Calculated properties

| Compound | Symmetry | Functional | Remark | E_f [eV atom⁻¹] |
|---|---|---|---|---|
| TaNbSe | P4mm | MACE-MPA-0 (machine-learned potential) | doubtful: it includes the strain energy of another functional's geometry | -0.48 |
| Sr2TiSnO6 | Fm-3m | MACE-MPA-0 (machine-learned potential) | - | -2.82 |
| Sn2TiS2Se4 | P-3m1 | LDA | doubtful: it includes the strain energy of another functional's geometry | -0.64 |
| Zr3NbIn2C2 | P3m1 | GGA-PBEsol | - | -0.72 |